DFT results

Q: What does r2SCAN+rVV10 give for tetragonal Ag1 In2 P1 Se2 in I-4m2, tetragonal?
A: The rms displacement along one axis at 298 K (Ag) is 0.222 Å, the rms displacement along one axis at 298 K (In) is 0.126 Å, the rms displacement along one axis at 298 K (P) is 0.119 Å and the rms displacement along one axis at 298 K (Se) is 0.148 Å.

Q: What does r2SCAN+rVV10 give for orthorhombic Ag2 Cd1 S2 Se2 Sn1 in Fmm2, orthorhombic?
A: The rms displacement along one axis at 298 K (Ag) is 0.233 Å, the rms displacement along one axis at 298 K (Cd) is 0.162 Å, the rms displacement along one axis at 298 K (Sn) is 0.121 Å, the rms displacement along one axis at 298 K (Se) is 0.164 Å and the rms displacement along one axis at 298 K (S) is 0.149 Å.

Task: estimate the r2SCAN+rVV10 result for monoclinic ordered Cd0.5Zn0.5Te0.75Se0.25 in C2, monoclinic.
Answer: rms displacement along one axis at 298 K (Cd) 0.141 Å, rms displacement along one axis at 298 K (Zn) 0.131 Å, rms displacement along one axis at 298 K (Te) 0.117 Å and rms displacement along one axis at 298 K (Se) 0.115 Å

Task: estimate the r2SCAN+rVV10 result for monoclinic As1 Cd1 Sb1 Sn1 in Cc, monoclinic.
Answer: rms displacement along one axis at 298 K (Cd) 0.143 Å, rms displacement along one axis at 298 K (Sn) 0.114 Å, rms displacement along one axis at 298 K (Sb) 0.119 Å and rms displacement along one axis at 298 K (As) 0.116 Å

Task: estimate the r2SCAN+rVV10 result for monoclinic Ga2 In1 Sb3 in Cc, monoclinic.
Answer: rms displacement along one axis at 298 K (In) 0.117 Å, rms displacement along one axis at 298 K (Ga) 0.110 Å and rms displacement along one axis at 298 K (Sb) 0.103 Å

Q: What does r2SCAN give for LiTaTeO6 in R3?
A: The rms displacement along one axis at 298 K (Li) is 0.119 Å, the rms displacement along one axis at 298 K (Ta) is 0.052 Å, the rms displacement along one axis at 298 K (Te) is 0.049 Å and the rms displacement along one axis at 298 K (O) is 0.075 Å.

Q: What does r2SCAN+rVV10 give for tetragonal Ge1 Hg1 Te4 Tl2 in I-42m, tetragonal?
A: The rms displacement along one axis at 298 K (Tl) is 0.204 Å, the rms displacement along one axis at 298 K (Hg) is 0.186 Å, the rms displacement along one axis at 298 K (Ge) is 0.125 Å and the rms displacement along one axis at 298 K (Te) is 0.136 Å.

Q: What does r2SCAN+rVV10 give for tetragonal Cu1 Ge1 In1 Se4 in I-4, tetragonal?
A: The rms displacement along one axis at 298 K (Cu) is 0.133 Å, the rms displacement along one axis at 298 K (In) is 0.112 Å, the rms displacement along one axis at 298 K (Ge) is 0.105 Å and the rms displacement along one axis at 298 K (Se) is 0.110 Å.

Task: estimate the r2SCAN result for AgZn2MnSe4 in I-42m.
Answer: rms displacement along one axis at 298 K (Ag) 0.165 Å, rms displacement along one axis at 298 K (Zn) 0.137 Å, rms displacement along one axis at 298 K (Mn) 0.130 Å and rms displacement along one axis at 298 K (Se) 0.126 Å

Q: What does r2SCAN+rVV10 give for orthorhombic F3 Nb1 O1 in Aem2, orthorhombic?
A: The rms displacement along one axis at 298 K (Nb) is 0.077 Å, the rms displacement along one axis at 298 K (O) is 0.105 Å and the rms displacement along one axis at 298 K (F) is 0.120 Å.

Task: estimate the r2SCAN result for cubic BaSi2.
Answer: rms displacement along one axis at 298 K (Ba) 0.100 Å and rms displacement along one axis at 298 K (Si) 0.089 Å

Q: What does r2SCAN+rVV10 give for orthorhombic Mg1 Mn3 Se4 in Pmn21, orthorhombic?
A: The rms displacement along one axis at 298 K (Mg) is 0.135 Å, the rms displacement along one axis at 298 K (Mn) is 0.134 Å and the rms displacement along one axis at 298 K (Se) is 0.125 Å.